First-principles data

## InSnBi (Pnma), +1.5% biaxial strain in the (010) plane
MACE-MPA-0 (machine-learned potential) results
strain-induced change in total energy: 2.364 meV/atom
average in-plane stress (tensile positive): 0.836 GPa

## Co3BSn (Pm-3m), +1.5% shear strain between [001] and [110]
MACE-MPA-0 (machine-learned potential) results
strain-induced change in total energy: 0.489 meV/atom
shear stress component: 0.905 GPa